{"compound": "Li2PdCuH6", "space_group": "Fm-3m, #225", "method": "DFT-r2SCAN", "E_form [eV per atom]": -0.20}
{"compound": "potassium ozonide", "space_group": "I4/mcm, #140", "system": "compare: mixture", "method": "DFT-PBE", "E_g (PBE) [eV]": 1.10}
{"compound": "LiPaO3", "space_group": "Immm, #71", "method": "DFT-r2SCAN", "net magnetic moment μ [μB/atom]": 0.00}
{"compound": "KCu2I3", "space_group": "Cmc21", "method": "r2SCAN+rVV10", "E_form [eV per atom]": -0.62}
{"compound": "LiCaAgC4", "space_group": "Cm, #8", "method": "DFT-r2SCAN", "E_form [eV per atom]": 0.18}
{"compound": "Pt2CrO6", "space_group": "Pmn21, #31", "method": "r2SCAN+U", "volume per atom [Å^3/atom]": 10.8}
{"compound": "K2P4S11", "space_group": "P1, #1", "method": "r2SCAN+rVV10", "computed E_g [eV]": 2.40}
{"compound": "lithium tetrafluoroborate", "space_group": "P31, #144", "method": "DFT-r2SCAN", "computed smallest direct gap [eV]": 9.10}
{"compound": "Ti4TaP5", "space_group": "P-6m2, #187", "method": "DFT-r2SCAN", "net magnetic moment μ [μB/atom]": 0.00}
{"compound": "Dy4Au9In3", "space_group": "Pm-3m", "system": "no spin", "method": "DFT-PBE", "density [g/cm^3]": 13.60, "DOS(E_F) [per eV per atom]": 0.44}
{"compound": "Ni4O5", "space_group": "P-3m1, #164", "method": "DFT-r2SCAN", "computed E_g [eV]": 0.00}
{"compound": "LiCuFe2Te2S2", "space_group": "P2221, #17", "method": "DFT-r2SCAN", "net magnetic moment μ [μB/atom]": 0.00}
{"compound": "manganese diphosphide", "space_group": "Pnnm, #58", "method": "DFT-r2SCAN", "magnetovolume expansion [%]": 4.42, "unit-cell deformation Σ_M between spin-polarised and non-spin-polarised structures [%]": 1.16}
{"compound": "K6TiTe4", "space_group": "Pmn21, #31", "method": "DFT-r2SCAN", "remark": "the magnetic order is undecided", "maximum magnetic moment on an individual atom [μ_B]": 1.61, "saturation magnetic polarisation J_s [T]": 0.05, "energy change from FM to the most stable non-FM ordering [meV per magnetic atom]": 0.0}
{"compound": "TlFeCl6", "space_group": "R-3, #148", "method": "r2SCAN+U", "volume per atom [Å^3/atom]": 24.0}
{"compound": "K3Co2F9", "space_group": "P-3m1", "method": "DFT-r2SCAN", "volume per atom [Å^3/atom]": 14.3}